Simulation summary

m-HfO2(001)/a-SiO2 heterostructure, interstitial H (charge -1; 5.2 Å into the amorphous SiO2 from the interface; nearest its centre are H at 0.0 Å, Si at 1.5 Å and O at 2.3 Å) in a stack by PBEsol on HSE06 geometries (remark: atoms' shifts narrowly missed their lab check; one small model of the interface) => Si 2p ΔBE due to the defect (initial state, single atom, r = 1.5 Å from the defect centre) -1.69 eV, initial-state ΔBE(O 1s) due to the defect (single atom, lower ΔBE of 2 site types 2.3 Å from defect center) -2.22 eV, defect-induced O 1s BE shift without final-state effects (one atom 2.3 Å from the defect center, higher signed value of the 2 site types there) -2.13 eV, initial-state ΔBE(O 1s) due to the defect (single atom, lower ΔBE of 2 site types 2.8 Å from defect center) -1.34 eV, defect-induced O 1s BE shift without final-state effects (one atom 2.8 Å from the defect center, higher signed value of the 2 site types there) -0.65 eV, O 1s ΔBE due to the defect (initial state, single atom, r = 2.9 Å from the defect centre) -1.49 eV
model structure 3 for the SiO2-on-Si(001) system, Si dangling bond (backed by three Si, a model of the Pb1 centre) (charge +1; 1.4 Å into the Si from the interface; nearest its centre are Si at 0.0 Å, Si at 2.3 Å and Si at 2.3 Å) in a stack by PBEsol on HSE06 geometries (remark: atoms' shifts narrowly missed their lab check; one small model of the interface) => Si 2p ΔBE due to the defect (initial state, single atom, r = 3.3 Å from the defect centre) 0.51 eV, defect-induced O 1s core-level binding energy shift (initial-state approximation, mean of 2 atoms at 3.3 Å from the defect centre) 0.48 eV, O 1s ΔBE due to the defect (initial state, single atom, r = 3.6 Å from the defect centre) 0.40 eV, Si 2p ΔBE due to the defect (initial state, single atom, r = 3.7 Å from the defect centre) 0.35 eV, Si 2p ΔBE due to the defect (initial state, single atom, r = 3.8 Å from the defect centre) 0.39 eV, O 1s ΔBE due to the defect (initial state, single atom, r = 3.8 Å from the defect centre) 0.35 eV
Si(001) channel with La-doped HfO2/SiO2 as gate dielectric, Si dangling bond (backed by three Si) (charge 0; spin moment 1 μB; 0.7 Å into the Si from the Si/SiO2 interface at the channel's lower face; nearest its centre are Si at 0.0 Å, Si at 2.3 Å and Si at 2.3 Å) in a stack by PBEsol on HSE06 geometries (remark: atoms' shifts narrowly missed their lab check; one small model of the interface) => Si 2p ΔBE due to the defect (initial state, single atom, r = 0.0 Å from the defect centre) 0.30 eV, initial-state ΔBE(Si 2p) due to the defect (single atom, lower ΔBE of 2 site types 2.3 Å from defect center) 0.03 eV, defect-induced Si 2p BE shift without final-state effects (one atom 2.3 Å from the defect center, higher signed value of the 2 site types there) 0.18 eV, Si 2p ΔBE due to the defect (initial state, single atom, r = 2.4 Å from the defect centre) -0.01 eV, O 1s ΔBE due to the defect (initial state, single atom, r = 3.0 Å from the defect centre) 0.12 eV, initial-state ΔBE(Si 2p) due to the defect (single atom, lower ΔBE of 2 site types 3.4 Å from defect center) 0.01 eV
SiO2 over Si3N4, N vacancy (charge +1; 4.6 Å into the amorphous Si3N4 from the interface; nearest its centre are Si at 1.3 Å, Si at 1.6 Å and N at 2.4 Å) in a stack by PBEsol on HSE06 geometries (remark: atoms' shifts narrowly missed their lab check; one small model of the interface) => Si 2p ΔBE due to the defect (initial state, single atom, r = 1.3 Å from the defect centre) 0.43 eV, Si 2p ΔBE due to the defect (initial state, single atom, r = 1.6 Å from the defect centre) 0.24 eV, initial-state ΔBE(N 1s) due to the defect (single atom, lower ΔBE of 2 site types 2.4 Å from defect center) 0.33 eV, defect-induced N 1s BE shift without final-state effects (one atom 2.4 Å from the defect center, higher signed value of the 2 site types there) 0.80 eV, defect-induced initial-state N 1s binding-energy shift for one atom 2.6 Å from the defect center (3rd highest value among 3 site types at that distance) 0.20 eV, defect-induced initial-state N 1s binding-energy shift for one atom 2.6 Å from the defect center (2nd highest value among 3 site types at that distance) 0.33 eV